{"formula": "Ta13W3", "sg": "Amm2", "case": "neutral Ta monovacancy (VTa) (site 3 of 7), Ta-rich environment, 32 atoms per supercell", "xc": "DFT-PBEsol", "formation energy E_f [eV]": 3.58}
{"formula": "Sb2SeTe2", "sg": "C2/m", "case": "2D sheet, 1 layer thick", "xc": "r²SCAN+D3(BJ)", "reciprocal of the direction-averaged inverse hole effective mass [m0]": 0.222}
{"formula": "CoGa2Ti6", "sg": "P-62m", "xc": "PBEsol+DMFT", "largest local d moment surviving at long times in the paramagnet [μB]": 0.249, "largest instantaneous d-shell moment m_inst [μB]": 1.665}
{"formula": "CoIrSb2O8", "sg": "P-1", "xc": "DFT-PBEsol", "atomic volume [A^3/atom]": 11.2}
{"formula": "AlAu2Pd2", "sg": "I4/mmm", "xc": "DFT-PBEsol", "elastic modulus C33 [GPa]": 193.9, "elastic modulus C44 [GPa]": 69.14, "ν_VRH": 0.403, "longitudinal wave velocity of the polycrystalline aggregate [km/s]": 4.050, "polycrystalline transverse sound velocity [km/s]": 1.632, "elastic Debye temperature θD [K]": 221.9}
{"formula": "Ir3LaMg3Y2", "sg": "Amm2", "xc": "DFT (r2SCAN)", "atomic volume [A^3/atom]": 21.1}
{"formula": "As2BaMgSr", "sg": "Cmc2_1", "case": "(100) slab, 4.5 Å slab", "xc": "DFT-PBEsol", "conduction band minimum below the vacuum level [eV]": 1.66}
{"formula": "VMo2CrO6", "sg": "R3", "xc": "DFT (r2SCAN)", "remark": "doubtful", "maximum spin magnetic moment on a single atom [μB]": 2.198}
{"formula": "hexagonal Nb5Si3", "case": "Ni-on-Si substitution (NiSi), on 1 of 12 sublattice sites", "xc": "DFT (r2SCAN)", "DOS near EF (about ±0.4 eV) [states/eV per atom]": 0.646}
{"formula": "Ge2Y3", "sg": "P4/mbm", "xc": "DFT (r2SCAN)", "atomic volume [A^3/atom]": 24.5}
{"formula": "As2Ir2Sr", "sg": "I4/mmm", "xc": "DFT (r2SCAN)", "DOS near EF (about ±0.2 eV) [states/eV per atom]": 0.396}
{"formula": "Fe8Pt", "sg": "I4/mmm", "case": "neutral Pt-on-Fe antisite (next to 12 Fe and 2 Pt), 27-atom cell", "xc": "PBEsol+DMFT", "largest local d moment surviving at long times in the paramagnet [μB]": 2.280, "largest instantaneous d-shell moment m_inst [μB]": 2.598}
{"formula": "AsGa4InSb4", "sg": "Cm", "case": "(010) slab, 4.3 Å slab", "xc": "hybrid DFT (HSE06)", "theoretical lowest direct band-gap energy E_dir [eV]": 1.918}
{"formula": "PbS2Sn", "sg": "P3m1", "case": "neutral H interstitial (H_i), cell size N_atoms = 36", "xc": "r²SCAN-L", "DOS near EF (about ±0.4 eV) [states/eV per atom]": 0.185}
{"formula": "Al3Ca2Rh", "sg": "R-3m", "case": "neutral Al monovacancy (VAl), pure-element reservoirs, 24-atom supercell", "xc": "DFT (LDA)", "remark": "doubtful: it includes the strain energy of another functional's geometry", "formation energy E_f [eV]": 1.89}
{"formula": "KNbO3", "sg": "R-3", "case": "(10-11) slab, 9.1 Å slab", "xc": "MS2", "theoretical Eg [eV]": 4.18}
{"formula": "SnGe3O8", "sg": "C2/m", "xc": "hybrid DFT (HSE06)", "unit cell dimension a [Å]": 8.952, "b-axis lattice constant [Å]": 5.905, "c lattice constant [Å]": 4.504}
{"formula": "AsCa2MgP", "sg": "Cmc2_1", "case": "neutral As monovacancy (VAs), cell size N_atoms = 30", "xc": "mTASK", "theoretical maximum gap around the Fermi energy [eV]": 0.851, "theoretical E_LUMO − E_HOMO [eV]": 0.486}
{"formula": "Rh6S5SbSn6", "sg": "P-1", "case": "dopant pair: middle", "xc": "DFT (LDA)", "remark": "doubtful: it includes the strain energy of another functional's geometry", "pair interaction energy E_int (negative values indicate attraction) [eV]": 0.126}
{"formula": "Hf3NZr6", "sg": "Cmc2_1", "case": "C-on-N substitution (CN), on 1 of 4 sublattice sites", "xc": "r²SCAN+SOC", "DOS near EF (about ±0.4 eV) [states/eV per atom]": 0.751}
{"formula": "CaMnOS", "sg": "Cmc2_1", "case": "(100) slab, 3.7 Å slab", "xc": "PET-OMat-S (machine-learned potential)", "remark": "not the ground state; doubtful: the cells may differ in a second way, such as a distortion that only some of them made, so their differences needn't come from the stated change", "surface energy σ [J/m2]": 0.67}
{"formula": "Ag4Au4Al", "sg": "Cm", "xc": "hybrid DFT (HSE06)", "atomic volume [A^3/atom]": 17.3}
{"formula": "Nb3SnS6", "sg": "P6322", "case": "V substituting for Nb (site 2 of 2), 1 in 12", "xc": "DFT-PBEsol", "energy of substitution [eV]": 0.70}
{"formula": "AsMgPd2", "sg": "Pnma", "case": "(001) slab, 5.6 Å slab", "xc": "HSEsol", "theoretical Eg [eV]": 0.00}